Simulation summary

compound  theory  height of In above the clean surface's top atoms [Å]  displacement of In from the lattice site [Å]  distance from In to the nearest Si [Å]  distance from In to the nearest Mo [Å]  Bader charge of In [e]  largest displacement of a host atom [Å]
In in place of one Mo atom 4.6 Å below the Si-terminated hexagonal MoSi2(10-11) surface  rev-vdW-DF2  -4.45  0.11  2.69  3.08  0.43  0.34